{"compound": "α-cristobalite SiO2(101) with 4.9 Q³ silanols/nm²", "system": "Si atom (in Cl2Si; bonded to 2 Cl, and to O and Si of the surface) of reacted SiCl2 (turned into Cl2HOSi (with OH from the slab, on Si)), at a coverage of 0.61/nm²", "method": "r2SCAN+rVV10", "remark": "other products may be lower", "shortest Si–Cl bond length [Å]": 2.04, "maximum bond distance r_max(Si–Cl) [Å]": 2.05, "adsorbate–substrate bond distance d(Si–O) [Å]": 1.63, "Si–Si bond distance to the substrate surface [Å]": 2.33, "height z (z = 0 at the top heavy atom of the adsorbate-free surface) [Å]": 0.8}
{"compound": "clean (110) surface of NiAl", "system": "Si atom (in Cl5Si2; bonded to 3 Cl and Si) of reacted Si2Cl6 (split into Cl5Si2 (on Ni) and Cl (on Al and Ni)), at a coverage of 1.08/nm²", "method": "r2SCAN+rVV10", "remark": "other products may be lower", "shortest Si–Cl bond length [Å]": 2.04, "maximum bond distance r_max(Si–Cl) [Å]": 2.06, "bond distance R(Si–Si) [Å]": 2.36, "height z (z = 0 at the top heavy atom of the adsorbate-free surface) [Å]": 3.7}
{"compound": "InGaZnO4 (amorphous, 6.9 surface OH per nm²)", "system": "Si atom (bonded to 3 Cl and Si, and to 2 O of the surface) of intact adsorbed Si2Cl6, at a coverage of 0.86/nm²", "method": "r2SCAN+rVV10", "remark": "one small patch, and a learned potential made the glass; the surface is metastable, as it has a lower form; at best metastable, as a reacted form is lower; a bond of the surface opens", "shortest Si–Cl bond length [Å]": 2.22, "maximum bond distance r_max(Si–Cl) [Å]": 2.32, "bond distance R(Si–Si) [Å]": 2.40, "shortest adsorbate–surface Si–O distance [Å]": 1.74, "longest Si–O bond length to the surface [Å]": 1.75, "height z (z = 0 at the top heavy atom of the adsorbate-free surface) [Å]": -0.1}
{"compound": "Al2O3 (amorphous, 7.2 surface OH per nm²)", "system": "Si atom (bonded to 2 Cl, and to O of the surface) of intact adsorbed SiCl2, at a coverage of 0.90/nm²", "method": "r2SCAN+rVV10", "remark": "one small patch, and a learned potential made the glass; the surface is metastable, as it has a lower form; at best metastable, as a reacted form is lower; a bond of the surface opens", "shortest Si–Cl bond length [Å]": 2.12, "maximum bond distance r_max(Si–Cl) [Å]": 2.21, "adsorbate–substrate bond distance d(Si–O) [Å]": 1.81, "height z (z = 0 at the top heavy atom of the adsorbate-free surface) [Å]": 0.7}